Calculations on CaMg2Mn2(CN2)5 (C2/m) with r2SCAN+rVV10 yield a holes' least distance to the next band, among the states near their edge of 0.00 eV, a hole mass in the lightest direction of 0.78 mₑ, a hole mass in the heaviest direction of 15.96 mₑ, a distance from the holes' edge to the other spin's of 0.00 eV and a holes' distance to the next band at their edge of 0.02 eV. With r2SCAN meta-GGA, we obtain for Ni7CuSi4 (P-62m) a volume of 10.8 Å³ per atom. Calculations on Ga4Sb2O9 (Pbam) with HSE06 hybrid DFT yield a volume of 12.9 Å³ per atom. With the study of adsorption in HSE06+D4 (starting from r2SCAN's structures), we obtain for the (10-10) surface of 2H-BaNiO3 (P63/mmc) (slab: large) an adsorption energy of OH by HSE06+D4 of 1.73 eV. Calculations on beta-LiGaO2 with r2SCAN meta-GGA yield a shear modulus of 50 GPa and a Young's modulus of 129 GPa. Calculations on TaNF2 (P63/mmc) with HSE06 hybrid DFT yield a calculated least direct gap of 1.87 eV and a calculated band gap with spin-orbit coupling of 1.68 eV. With r2SCAN+rVV10, we obtain for a neutral Hg vacancy in HgBrCl (Pnma) a change of the net moment by a vacancy of 0.00 μB. With r2SCAN meta-GGA, we obtain for TbCrSi (P4/nmm) a shear modulus of 55 GPa and a Young's modulus of 136 GPa.